Calculated properties

| formula | space group | method | result |
|---|---|---|---|
| CuFe2Cl8 | C2/m | r2SCAN+U+rVV10 shifted to the HSE06 gap | refractive index at 589 nm (along b) 1.86; refractive index at 589 nm (at 23° from c) 1.98; refractive index at 589 nm (at 30° from a) 2.10 |
| YInGa₂Cl₆ (yttrium indium gallium chloride) | R3 | r2SCAN+rVV10 shifted to the HSE06 gap | refractive index at 589 nm (across c) 2.10; refractive index at 589 nm (along c) 2.14 |
| OsFr₂O₂F₄ | C2/m | r2SCAN shifted to the HSE06 gap | refractive index at 589 nm (at 37° from c) 1.63; refractive index at 589 nm (along b) 1.65; refractive index at 589 nm (at 37° from a) 2.08 |
| Ba₄SbAsO | I4mm | r2SCAN+rVV10 shifted to the HSE06 gap | refractive index at 589 nm (across c) 3.11; refractive index at 589 nm (along c) 3.55 |
| LiPb2YTe4 | P2/m | r2SCAN shifted to the HSE06 gap+SOC | refractive index at 589 nm (nearly perpendicular to the bc plane) 3.96; refractive index at 589 nm (along b) 4.30; refractive index at 589 nm (at 4° from c) 4.47 |
| Mg₃BiSb (magnesium bismuth antimonide) | P1̄ | r2SCAN shifted to the HSE06 gap+SOC | refractive index at 589 nm (along a) 3.71; refractive index at 589 nm (at 39° from c) 3.78; refractive index at 589 nm (at 33° from b) 4.08 |
| Fe₄O₅F₃ | Pc | r2SCAN+U shifted to the HSE06 gap | refractive index at 589 nm (along b) 2.91; refractive index at 589 nm (at 26° from a) 2.93; refractive index at 589 nm (at 20° from c) 3.99 |
| KYZnBr₆ (potassium yttrium zinc bromide) | P3̄1c | r2SCAN+rVV10 shifted to the HSE06 gap | refractive index at 589 nm (across c) 1.87; refractive index at 589 nm (along c) 1.83 |